Simulation summary

At the EAM (force field) level, Ni3Pt3Fe2 [P4mm] shows a shear modulus (Hill average) of 53.02 GPa, a Young's modulus (Hill average) of 145.3 GPa, an elastic constant C11 of 265.2 GPa, an elastic constant C12 of 154.6 GPa, an elastic constant C13 of 175.0 GPa and an elastic constant C33 of 183.7 GPa.
According to PBEsol, AlRuBi2O6 [Fm-3m] (pressure: 2 GPa) has a volume of 11.3 Å³/atom.
At the PET-MAD-S 1.6+D3(BJ) (machine-learned potential) level, ordered Ba0.25Sr0.75F2 [R-3m] shows a lowest optical phonon at the zone centre (negative if imaginary) of 58.18 cm⁻¹.
At the PBEsol level, ZnAg2C4N4S4 [C2/c] (+1.5% uniaxial deformation along [100], cell otherwise fixed) shows a mean distance to the nearest neighbour of 1.528 Å, a shortest distance from C to its first shell of neighbours of 1.176 Å and a longest distance from C to its first shell of neighbours of 1.178 Å.
At the AM05 level, an ultrathin sheet of ZnCl2 (zinc chloride) shows an ionization potential of 7.87 eV.
According to rev-vdW-DF2, ScGe2SbSe5 [P3m1] (-2.25% biaxial strain in the (0001) plane, other dimensions held) has an energy relative to the unstrained cell of 10.13 meV/atom and a mean in-plane stress, positive in tension of -3.068 GPa.
At the PBE level, Ni2CoFe3 [C2/m] ((001) plane strained biaxially by +2%) shows a volume of 11.5 Å³/atom.
According to LDA, ordered CaBr1.5I0.5 [P-6m2] (at the lattice parameters of Cd2Br3I) has a mean distance to the nearest neighbour of 2.669 Å and a mean distance from the Ca site to its 5 nearest neighbours of 2.700 Å.
According to PBE, InAuPdZr [P4mm] has a density of 10.73 g/cm³, a mean distance to the nearest neighbour of 2.901 Å, a lattice constant a of 3.492 Å, a lattice constant c of 6.465 Å and a mean distance from the Pd site to its 9 nearest neighbours of 2.930 Å.
According to PBE, ordered Hf0.5Ti0.5N [P4/nmm] has a density of states within about 0.2 eV of the Fermi level of 0.404 states/eV per atom.
At the PBE+D3(BJ) level, WMoS3Se [P3m1] (-3.6% uniaxial strain along [0001]) shows a volume of 17.3 Å³/atom.
According to WC, Sn3Se2Te [Immm] has a volume of 28.7 Å³/atom.